- hexagonal Sc$_3$Ir$_2$Ga$_3$ (space group P$\bar{6}$2m): DFT (r2SCAN) unscreened plasma energy of free electrons 4.16 eV, least unscreened plasma energy over polarisations 3.53 eV, lowest plasmon 14.66 eV, plasmonic quality −ε1/ε2 at 633 nm 0.48, sunlight absorbed by an opaque piece 33 %, daylight through a 10 nm film 28 %
- Zr2NbIr9 (space group P4/mmm): DFT (r2SCAN) unscreened plasma energy of free electrons 5.61 eV, least unscreened plasma energy over polarisations 5.39 eV, lowest plasmon 13.64 eV, sunlight absorbed by an opaque piece 40 %, daylight through a 10 nm film 15 %, width of hyperbolic range 0.00 eV
- orthorhombic Sr$_2$Ni$_3$P$_3$ (space group Immm): DFT (r2SCAN) unscreened plasma energy of free electrons 3.08 eV, least unscreened plasma energy over polarisations 2.00 eV, lowest plasmon 15.82 eV, sunlight absorbed by an opaque piece 51 %, daylight through a 10 nm film 36 %, width of hyperbolic range 0.00 eV
- MgIn2Ga3 (space group C2/c): DFT (r2SCAN) unscreened plasma energy of free electrons 7.72 eV, least unscreened plasma energy over polarisations 6.96 eV, lowest plasmon 12.38 eV, plasmonic quality −ε1/ε2 at 633 nm 1.8, sunlight absorbed by an opaque piece 12 %, daylight through a 10 nm film 12 %
- BaGaSi (space group P-6m2): DFT (r2SCAN) unscreened plasma energy of free electrons 3.48 eV, least unscreened plasma energy over polarisations 2.25 eV, lowest plasmon 11.34 eV, interband onset 0.69 eV, sunlight absorbed by an opaque piece 59 %, daylight through a 10 nm film 30 %
- HfRhIrCu (space group Pmmm): DFT (r2SCAN) unscreened plasma energy of free electrons 4.37 eV, least unscreened plasma energy over polarisations 3.43 eV, lowest plasmon 13.63 eV, sunlight absorbed by an opaque piece 43 %, daylight through a 10 nm film 13 %, width of hyperbolic range 0.00 eV
- tetragonal Zr$_2$Pt$_2$In (space group P4/mbm): DFT (r2SCAN) unscreened plasma energy of free electrons 4.23 eV, least unscreened plasma energy over polarisations 2.75 eV, lowest plasmon 13.53 eV, sunlight absorbed by an opaque piece 42 %, daylight through a 10 nm film 22 %, width of hyperbolic range 0.00 eV
- orthorhombic Sc$_2$Zn$_5$Al (space group Amm2): DFT (r2SCAN) unscreened plasma energy of free electrons 4.63 eV, least unscreened plasma energy over polarisations 3.85 eV, lowest plasmon 14.06 eV, plasmonic quality −ε1/ε2 at 633 nm 0.47, sunlight absorbed by an opaque piece 37 %, daylight through a 10 nm film 28 %